SrH4N2 (I41/amd), (110) surface, 9.6 Å film by rSCAN → ionization energy 4.47 eV
Ta6MnFeIr8 (Immm, #71) by DFT (r2SCAN) → mean interatomic distance between iron and its 12 nearest neighbouring atoms 2.763 Å
ordered In0.8Ga0.2P0.8As0.2 (010) surface (Imm2, #44), 8.2 Å film by HISS → conduction band minimum below the vacuum level 3.82 eV
Rh2Sn (110) surface (Pnma, #62), 10.0 Å film by rev-vdW-DF2 (remark: doubtful: it includes the strain energy of another functional's geometry) → surface energy 1.70 J m⁻²
Ca3Ga2Ge4 (010) surface (C2/m, #12), 4.1 Å film by DFT (PBEsol) → surface energy 0.90 J m⁻²
Ca2Pd3, (110)-cut slab, about 9 Å thick, with Sr for the outermost Ca by DFT (PBEsol) → electronic density of states near the Fermi level (within about 0.2 eV) 0.454 states/eV per atom
HfZrTiSiO8 (I-4, #82) by DFT (r2SCAN) → directionally averaged hole effective mass (harmonic mean) 2.379 m0
Mg6Bi2N (Fm-3m, #225) by PET-MAD-S 1.6 (machine-learned potential) → longitudinal sound velocity v_l (polycrystalline) 3.917 km s⁻¹, transverse sound velocity v_t of the polycrystalline aggregate 2.030 km s⁻¹, Debye temperature Θ_D from the average sound velocity 247.5 K
NiAl2, (100)-cut slab, about 8 Å thick ({100} on the underlying tetragonal axes) by DFT (PBEsol) → electronic density of states near the Fermi level (within about 0.2 eV) 0.320 states/eV per atom
CrRh (P4/mmm) by BLYP (remark: doubtful: it includes the strain energy of another functional's geometry) → ΔE_f 0.01 eV per atom
VPtB (Cmcm), (001) surface, 10.2 Å film by SOGGA → calculated energy band gap 0.00 eV
LiMnF4 (010) surface (P21/c, #14), 11.6 Å film by DFT (r2SCAN) → conduction band minimum below the vacuum level 5.84 eV
PdPtGe (100) surface (I-4m2, #119), 9.9 Å film by DFT (r2SCAN) → surface energy 1.29 J m⁻²
Ta2V2C3 (001) surface (C2/m, #12), 10.0 Å film by DFT (PBEsol) → electronic density of states near the Fermi level (within about 0.2 eV) 0.540 states/eV per atom
Pd5Au2Te (100) surface (I4/mmm, #139), 6.1 Å film by hybrid DFT (HSE06) → calculated energy band gap 0.00 eV
Sc4Ir2Rh (0001) surface (R-3m, #166), 21.9 Å film by r²SCAN+D3(BJ)-ATM+SOC → surface energy 1.35 J m⁻²
Ba2Ga6SiGe (Amm2) by MS0 → electronic density of states near the Fermi level (within about 0.4 eV) 0.243 states/eV per atom
Heusler ZrCo2Al (110) surface, 10.6 Å film by HSE12s (remark: doubtful) → workfunction 3.90 eV
ordered In0.2Ga0.8P0.8Sb0.2 (Imm2, #44) by hybrid DFT (HSE06) → a 3.992 Å, b 20.23 Å, cell parameter along the c axis 5.654 Å, D_calc 4.649 g/cm^3, average nearest-neighbour interatomic distance 2.415 Å, minimum interatomic distance 2.368 Å
CaBi2O4 (C2/m), (001) surface, 12.2 Å film by r²SCAN+D3(BJ)-ATM → conduction band minimum below the vacuum level 3.32 eV
Mg2CdO3 (010) surface (Cc, #9), 5.0 Å film by DFT (r2SCAN) → calculated direct band gap 2.347 eV
calcium metasilicate-walstromite by hybrid DFT (HSE06) → ΔE_f -3.12 eV per atom [experiment: formation enthalpy -1630 kJ/mol (wollastonite, 298 K)]
Li2CdSiTe4 (I-42m, #121) by r²SCAN0 → calculated energy band gap 3.04 eV
ordered RhGe0.75Si0.25 (Pm, #6), Ge-site As (As_Ge) (site 3 of 3), 1 in 12 by DFT (PBEsol) → electronic density of states near the Fermi level (within about 0.4 eV) 0.427 states/eV per atom
NiC2O4 (P21/c) by DFT (r2SCAN) (remark: not the ground state) → calculated widest band gap in the vicinity of the Fermi level 2.168 eV, calculated energy separation between the highest filled and lowest empty states 2.168 eV
LaAlO (P4/nmm, #129) by DFT (r2SCAN) → a 3.996 Å, cell parameter along the c axis 8.484 Å, D_calc 4.458 g/cm^3, average nearest-neighbour interatomic distance 2.552 Å, mean interatomic distance between aluminum and its 4 nearest neighbouring atoms 2.953 Å
Cu3AsSe4 (I-42m, #121), Cu-site Ta (Ta_Cu) (site 2 of 2), 1 in 15 by BEEF-vdW (remark: doubtful: it includes the strain energy of another functional's geometry) → ΔE_sub -0.81 eV
Co2TlSe2 (101) surface (I4/mmm, #139), 7.3 Å film by DFT (PBEsol) → electronic density of states near the Fermi level (within about 0.2 eV) 0.607 states/eV per atom, highest spin moment of any atom 0.000 Bohr magnetons
PdAu2Zn6 (100) surface (C2/m, #12), 16.7 Å film by DFT (PBEsol) → electronic density of states near the Fermi level (within about 0.2 eV) 0.305 states/eV per atom
BaMoSbO6 (11-20) surface (P312, #149), 8.1 Å film by DFT (PBEsol) → electronic density of states near the Fermi level (within about 0.2 eV) 0.210 states/eV per atom
LaAuZnAs2 (P3m1, #156), neutral As on the Zn site (As_Zn), 45-atom cell by DFT (PBEsol) → electronic density of states near the Fermi level (within about 0.4 eV) 0.192 states/eV per atom
WIr2Al, (110)-cut slab, about 10 Å thick by optPBE-vdW → electronic density of states near the Fermi level (within about 0.2 eV) 0.669 states/eV per atom